Calculated properties

We ran LDA on ZrTi$_3$O$_8$ [Cm] (remark: doubtful) and found that its directional harmonic mean hole mass ⟨1/m$_h$*⟩⁻¹ is 4.271 mₑ.